Computed values

Calculations on the initial uptake of HfCl4 after the inhibitor bis(dimethylamino)dimethylsilane (100 Pa; a full layer wherever it stays) on clean (111) surface of copper in comparison with amorphous SiO2 bearing 4.1 OH per square nanometer (precursor at 10 Pa) with transition-state theory on r2SCAN+rVV10 (no better than guessing on published processes) (remark: this method missed its lab check on sticking probabilities; first steps on ideal surfaces, not a film's selectivity; one patch of a glass that a learned potential made; the limits are for a further step that takes 1 s or no time; the slab has a lower form; this approach missed its lab check on selectivity; uptake on SiO2 is rough) yield a lower limit of log_10[R_uptake(Cu(111))/R_uptake(SiO2)] at 150 °C of -3.0, a lower limit of log_10[R_uptake(Cu(111))/R_uptake(SiO2)] at 250 °C of -5.3, a lower limit of log_10[R_uptake(Cu(111))/R_uptake(SiO2)] at 350 °C of -6.5, an upper limit of log10 of the uptake rate on Cu(111) over that on SiO2 at 150 °C of 0.0, an upper limit of log10 of the uptake rate on Cu(111) over that on SiO2 at 250 °C of 0.2 and an upper limit of log10 of the uptake rate on Cu(111) over that on SiO2 at 350 °C of 0.7.